rev-vdW-DF2 gives the reaction Ni(tmeda)Cl2* + SiCl3* → Ni(tmeda)Cl* + SiCl4* on Ni/Si-terminated NiSi(010) (axes b < a < c) (tmeda: tetramethylethylenediamine) a length of the breaking Ni-Cl bond in the transition state of 2.73 Å, a transition-state Cl–Si distance for the bond being formed of 2.23 Å, a magnitude of the TS imaginary frequency with the slab atoms held fixed of 91 1/cm, a Bader charge on the adsorbate in the transition state (net) of -0.48 e and a ZPE correction to the forward barrier of 0.00 eV.